Computed values

mTASK predicts that orthorhombic CdSr2O3 in #71 has a theoretical bandgap energy of 3.52 eV.

PBEsol gives rhombohedral Cd2Ir3Zr2 in #166 a theoretical bandgap energy of 0.00 eV.

Experiment gives unstrained ZnO (hexagonal, P63mc) a band gap of 3.3 eV. DD-PBE0 predicts that zincite (zinc oxide) (ε_biax = -3% in the (10-10) plane) has a theoretical bandgap energy of 2.96 eV.

HSE06 gives orthorhombic PbTiZrN2 in #63 (keeping the ZrTiPbO2 lattice) a theoretical bandgap energy of 0.00 eV.

PBEsol gives rhombohedral In2CdSiO6 in #146 (+2.25% biaxial strain in (0001), no Poisson relaxation) a theoretical bandgap energy of 1.07 eV.

HSE06 predicts that orthorhombic MgCa3F8 in #71 has a theoretical bandgap energy of 8.92 eV.

r2SCAN+D3(BJ)-ATM gives hexagonal Zn6ZrMg2 in #191 a theoretical bandgap energy of 0.00 eV.

PBEsol+DMFT predicts that trigonal CoCs2S2F in #164 has a theoretical bandgap energy of 0.68 eV.